{"compound": "TiNbMoGa", "space_group": "P4mm", "system": "neutral Ti-on-Nb antisite, 32-atom cell", "method": "TASK", "average DOS within approximately ±0.4 eV of the Fermi level [states/eV per atom]": 0.450}
{"compound": "LaIr2O6", "space_group": "P-31m", "system": "neutral O vacancy defect, 27-atom cell", "method": "r2SCAN meta-GGA", "average DOS within approximately ±0.4 eV of the Fermi level [states/eV per atom]": 0.482, "spin polarisation near the Fermi level [%]": -36.44, "total spin moment m_s of the cell [μ_B]": 8.939, "highest spin magnetic moment among all atomic sites [μ_B]": 0.744}
{"compound": "TaW3SSe7", "space_group": "P3m1", "system": "neutral Ta antisite on the W site (site 1 of 3), 36-atom cell", "method": "vdW-DF3-opt1", "average DOS within approximately ±0.4 eV of the Fermi level [states/eV per atom]": 0.306}
{"compound": "ScHfRhZn", "space_group": "P4mm", "system": "Li substituting for Zn, 1 in 8", "method": "r2SCAN+SOC", "average DOS within approximately ±0.4 eV of the Fermi level [states/eV per atom]": 0.649}
{"compound": "VMo2TaS8", "space_group": "Pmm2", "system": "neutral Mo vacancy defect (site 2 of 2), 24-atom cell", "method": "rVV10", "remark": "doubtful: the cell, or its vacuum, may be too small for this result", "average DOS within approximately ±0.4 eV of the Fermi level [states/eV per atom]": 0.427}
{"compound": "NiAg2Cu5", "space_group": "Pmmm", "system": "neutral Ni vacancy defect, 32-atom cell", "method": "r2SCAN+rVV10", "average DOS within approximately ±0.4 eV of the Fermi level [states/eV per atom]": 0.387}
{"compound": "Nb2PtNi", "space_group": "P4/mmm", "system": "Pd substituting for Ni, 1 in 8", "method": "DFT-LDA", "average DOS within approximately ±0.4 eV of the Fermi level [states/eV per atom]": 0.742}
{"compound": "Ti8AlC4", "space_group": "C2/m", "system": "neutral interstitial H atom, 26-atom cell", "method": "r2SCAN meta-GGA", "average DOS within approximately ±0.4 eV of the Fermi level [states/eV per atom]": 0.520}
{"compound": "Nb5Se4", "space_group": "I4/m", "system": "Ga substituting for Nb (7-fold site), 1 in 15", "method": "r2SCAN meta-GGA", "average DOS within approximately ±0.4 eV of the Fermi level [states/eV per atom]": 0.491}
{"compound": "Zr2Ir3In2", "space_group": "R-3m", "system": "Pt substituting for Ir (11-fold site), 16.7% Pt", "method": "AM05", "average DOS within approximately ±0.4 eV of the Fermi level [states/eV per atom]": 0.399}
{"compound": "Sc3RhAu2", "space_group": "P4/mmm", "system": "neutral Rh vacancy defect, 24-atom cell", "method": "HSE06 hybrid DFT", "average DOS within approximately ±0.4 eV of the Fermi level [states/eV per atom]": 0.533}
{"compound": "Ag2Al", "space_group": "P-62m", "system": "neutral Al antisite on the Ag site (12-fold site), 27-atom cell", "method": "HSE06 hybrid DFT", "remark": "doubtful", "average DOS within approximately ±0.4 eV of the Fermi level [states/eV per atom]": 0.260}
{"compound": "Hf3Zr3CN5", "space_group": "P3m1", "system": "neutral N vacancy (site 5 of 5), 36-atom cell", "method": "r2SCAN+SOC", "average DOS within approximately ±0.4 eV of the Fermi level [states/eV per atom]": 0.260}
{"compound": "Pt3Se4Te2", "space_group": "R3", "system": "S substituting for Te (site 2 of 2), 1 in 8", "method": "r2SCAN+D3(BJ)", "average DOS within approximately ±0.4 eV of the Fermi level [states/eV per atom]": 0.276}
{"compound": "ScPdZn4", "space_group": "F-43m", "system": "neutral interstitial H atom, 24-atom cell", "method": "r2SCAN+SOC", "average DOS within approximately ±0.4 eV of the Fermi level [states/eV per atom]": 0.528}
{"compound": "TaCr2", "space_group": "Fd-3m", "method": "r2SCAN+SOC", "average DOS within approximately ±0.4 eV of the Fermi level [states/eV per atom]": 0.939}
{"compound": "Y4PtGa12", "space_group": "Im-3m", "system": "Sn substituting for Ga (12-fold site), 1 in 24", "method": "r2SCAN+SOC", "remark": "doubtful", "average DOS within approximately ±0.4 eV of the Fermi level [states/eV per atom]": 0.275}
{"compound": "Rh2Al5", "space_group": "P63/mmc", "system": "Mg substituting for Rh (12-fold site), 1 in 8", "method": "r2SCAN+SOC", "average DOS within approximately ±0.4 eV of the Fermi level [states/eV per atom]": 0.239}
{"compound": "Pd3NiSi4", "space_group": "Pm", "method": "optB88-vdW", "average DOS within approximately ±0.4 eV of the Fermi level [states/eV per atom]": 0.295}
{"compound": "Hf2WTiO8", "space_group": "Pm", "method": "vdW-DF-C09", "average DOS within approximately ±0.4 eV of the Fermi level [states/eV per atom]": 0.399, "highest spin magnetic moment among all atomic sites [μ_B]": 0.001}
{"compound": "CdI2-type hafnium(IV) telluride", "system": "Ru substituting for Hf, 1 in 9", "method": "r2SCAN+rVV10", "average DOS within approximately ±0.4 eV of the Fermi level [states/eV per atom]": 0.310}
{"compound": "Ni4Ag5", "space_group": "I4/mmm", "method": "GGA-PBEsol", "average DOS within approximately ±0.4 eV of the Fermi level [states/eV per atom]": 1.043, "spin polarisation near the Fermi level [%]": -39.69, "highest spin magnetic moment among all atomic sites [μ_B]": 0.400}
{"compound": "Th5Pb4", "space_group": "P63/mcm", "system": "Sn substituting for Pb (8-fold site), 1 in 16", "method": "r2SCAN+SOC", "average DOS within approximately ±0.4 eV of the Fermi level [states/eV per atom]": 0.756}
{"compound": "CoGaSn", "space_group": "F-43m", "system": "Pb substituting for Ga, 1 in 8", "method": "v2-sregTM", "average DOS within approximately ±0.4 eV of the Fermi level [states/eV per atom]": 0.711}